DFT results

With MACE-MPA-0+D3(BJ) (machine-learned potential), we obtain for ordered Mo$_{0.5}$W$_{0.5}$SeTe in P$\bar{6}$m2, hexagonal (m/n superlattice, m = 1, n = 1) an incompressibility of 61 GPa.